DFT results

r2SCAN+rVV10 gives Pt(MeCp)Me3 adsorbed on hydroxylated monoclinic HfO2(001), with 7.6 bridging OH per nm² (associative (non-dissociative) adsorption at 0.95 nm⁻²) a deformation energy of the surface of 0.08 eV, a deformation energy of the adsorbate of 0.04 eV, an interaction energy of the deformed adsorbate and surface of -0.97 eV and a nonlocal dispersion term of the adsorption energy of -0.58 eV.
harmonic transition-state theory on RPBE//rev-vdW-DF2 gives the splitting of surface-bound HCHO into surface-bound HCO and H on the iridium (111) surface already carrying 1.9 cyclopentadienyl ligands per square nanometer (surface cell area 1.61 nm²) (remark: the layer has a lower arrangement that the search missed; the saddle is mainly another motion than the bond's breaking) a log10 of the forward rate constant in s⁻¹ (200 °C) of 12.8, a log10 of the forward rate constant in s⁻¹ (300 °C) of 12.8, a log10 of the forward rate constant in s⁻¹ (400 °C) of 12.8 and a log10 of the backward rate constant in s⁻¹ (300 °C, per site at unit coverages) of 5.8.